Calculated properties

At the RPBE on rescaled r²SCAN geometries (VASP) level, As on Al's site at the coherent twin boundary on (111) in Al [Fm-3m] (remark: not checked against measurements) shows a segregation energy at the site closest to the fault plane (negative = bound) of -0.065 eV.
According to BEEF-vdW on rescaled rev-vdW-DF2 geometries, the Mg_Ni substitutional defect 0.7 Å beneath the Ni-terminated (100) surface of δ-Ni2Si (lattice parameters b < a < c, Mg moves off the lattice site on relaxation) (remark: the same calculation in rev-vdW-DF2 missed its lab check on pure metals) has a segregation energy E_seg with respect to the same type of site at a depth of 3.8 Å (negative if this site is favoured) of -1.26 eV.